Formula, Symmetry, System, Functional, Remark, E_surf [J m⁻²]
scandium indium oxide Sc6In2O, Fm-3m, (111) slab, r2SCAN meta-GGA, -, 1.10
NiGe(BO3)2(01-12) slab, R-3, -, r2SCAN+U+rVV10, -, 1.41
iron cobalt germanide Fe3Co4Ge2, P-3m1, (01-11) slab, r2SCAN meta-GGA, -, 2.37
VFe, Pm-3m, (110) surface, r2SCAN meta-GGA, -, 2.41
calcium zinc oxide Ca2ZnO3, Cmc2_1, (100) slab, r2SCAN meta-GGA, -, 0.89
post-spinel CdRh2O4(001) slab, -, -, r2SCAN meta-GGA, -, 1.31
Y3AlN, Pm-3m, (100) surface, r2SCAN+rVV10, -, 1.35
Sm2RhGe3, P6/mmm, (20-21) surface, r2SCAN meta-GGA, -, 1.03
manganese titanium selenide MnTiSe4, P2/m, (001) slab, r2SCAN+rVV10, -, 0.18
BaSrBi3 intermetallic, Pnna, (110) slab, r2SCAN+rVV10, -, 0.49
lanthanum scandium oxide La3Sc5O12, Ia-3d, (211) slab, r2SCAN meta-GGA, -, 1.43
α-LiBi(101) slab, -, -, r2SCAN meta-GGA, -, 0.34
half-Heusler LuPtSb, F-43m, (331) surface, r2SCAN+rVV10, may be polar, 1.67
nickel telluride Ni3Te2, P2_1/m, "(100) slab, spin polarization neglected", r2SCAN meta-GGA, -, 0.29
LaMo6Se4S4(001) slab, P1, -, r2SCAN meta-GGA, -, 0.63
MgRh3 intermetallic, Pm-3m, (211) slab, r2SCAN meta-GGA, -, 2.00
Sr3Ag2In3, Cmcm, (001) surface, r2SCAN meta-GGA, -, 0.59
CaPtCd2 intermetallic, Cmcm, (112) slab, r2SCAN meta-GGA, -, 0.83
manganese cobalt aluminum boride Mn2CoAl2B2, Cmmm, (170) slab, r2SCAN meta-GGA, -, 2.45
ScHfAlSi2, Imm2, (110) surface, r2SCAN meta-GGA, -, 1.55
Cd3TeS2(22-1) slab, Cc, -, r2SCAN+rVV10, -, 0.59
lutetium tungsten sulfide LuW7S16, R3m, (001) slab, r2SCAN+rVV10, -, 0.20
TiTa2C2, C2/c, (11-1) surface, r2SCAN meta-GGA, -, 2.43
zirconium oxide Zr4O, R-3, (01-15) slab, r2SCAN+rVV10, -, 2.29
BaAg5In intermetallic, I-4m2, (110) slab, r2SCAN meta-GGA, -, 0.68
AgIn(SeO4)2(10-1) slab, C2/m, -, r2SCAN meta-GGA, -, 0.37
Mn5Ga3 intermetallic, P4/mmm, (113) slab, r2SCAN meta-GGA, -, 1.45
KCaAsTe3(110) slab, P2_1/c, -, r2SCAN+rVV10, -, 0.31
double perovskite Ba2NiWO6(110) slab, -, -, r2SCAN+U, -, 1.08
Ag4TeSe2(11-1) slab, P1, -, r2SCAN+rVV10, -, 0.52
BaZn11, I41/amd, (211) surface, r2SCAN meta-GGA, -, 1.02
Cd4TeS3(103) slab, I-42m, -, r2SCAN meta-GGA, -, 0.53